First-principles data

Cu(100) with 1/4 ML of substitutional Ge in the topmost layer | r2SCAN+rVV10 (remark: the added element's arrangement is assumed) | Ed − EF (outermost-layer Cu atoms) -2.76 eV